Computed values

compound; system; functional; remark; ¹⁷O quadrupolar coupling constant C_Q [MHz]; asymmetry parameter of the nuclear quadrupole interaction
a-InGaZnO4 (cooling rate 270 K/ps); "O atom (bonded to 1 In, 1 Ga and 1 Zn; 2.80 Å from the defect) at interstitial H (charge -1; as H on metal; nearest metals Ga at 1.7 Å, Zn at 1.8 Å, Zn at 2.6 Å, In at 3.0 Å and Ga at 3.1 Å)"; DFT (r2SCAN); "such values missed their lab check; a learned potential made the glass; usually not the lowest form at this charge"; -3.37; 0.61